DFT (r2SCAN) predicts that Y3Cu7Al2 (R-3m) has a real part of the dielectric constant at a wavelength of 633 nm of -10 and an ε″(633 nm) of 14.
DFT (r2SCAN) predicts that Ag1 La1 Pt1 (Cmcm) has a real part of the dielectric constant at a wavelength of 633 nm of 2.6 and an ε″(633 nm) of 15.
DFT (r2SCAN) predicts that Co4 Ga1 Ti3 (R$\bar{3}$m) has a real part of the dielectric constant at a wavelength of 633 nm of 22 and an ε″(633 nm) of 29.
r2SCAN+rVV10 gives Bi1 In4 Te3 (I4/mmm) a real part of the dielectric constant at a wavelength of 633 nm of 4.4 and an ε″(633 nm) of 20.
DFT (r2SCAN) predicts that Al1 Ga6 Zn8 (R$\bar{3}$) has a real part of the dielectric constant at a wavelength of 633 nm of -45 and an ε″(633 nm) of 35.
DFT (r2SCAN) predicts that Y2Ni3GaSn4 (P-4m2) has a real part of the dielectric constant at a wavelength of 633 nm of 0.81 and an ε″(633 nm) of 20.
DFT (r2SCAN) predicts that Ge2 P1 Ru3 Sc3 (P$\bar{6}$2m) has a real part of the dielectric constant at a wavelength of 633 nm of 9.7 and an ε″(633 nm) of 19.
DFT (r2SCAN) predicts that Cu3 Ir1 La2 (Fmmm) has a real part of the dielectric constant at a wavelength of 633 nm of -0.45 and an ε″(633 nm) of 20.
r2SCAN+rVV10 predicts that TiTaBi (P4/nmm) has a real part of the dielectric constant at a wavelength of 633 nm of 0.71 and an ε″(633 nm) of 12.
DFT (r2SCAN) predicts that N1 Ti2 (P$\bar{3}$m1) has a real part of the dielectric constant at a wavelength of 633 nm of 2.7 and an ε″(633 nm) of 21.
DFT (r2SCAN) gives Ca3 Cu8 Ga3 (C2/m) a real part of the dielectric constant at a wavelength of 633 nm of -11 and an ε″(633 nm) of 14.
r2SCAN+rVV10 gives Bi1 In1 Sn2 (R3m) a real part of the dielectric constant at a wavelength of 633 nm of -22 and an ε″(633 nm) of 21.